We ran r²SCAN+rVV10 on the hydroxylated (001) surface of anatase TiO2, carrying 4.7 terminal OH per nm², with 3.1 HCl per nm² adsorbed (1.28 nm² supercell) and found that its mean Bader charge (added H bonded to 1 O) is 0.62 e and its mean H-O bond length (added H bonded to 1 O) is 0.980 Å.

When a rearranged form of fluorinated wurtzite ZnO(10-10), with F, after replacing 2.2 O per nm² by 2 F each (1.34 nm² cell) is calculated with r²SCAN+rVV10 (remark: a rebuilt layer, which a real surface needn't reach), the mean Bader charge (added F bonded to 3 Zn, with at least one of those over 0.6 Å above it) is -0.78 e and the mean F-Zn bond length (added F bonded to 3 Zn, with at least one of those over 0.6 Å above it) is 2.086 Å.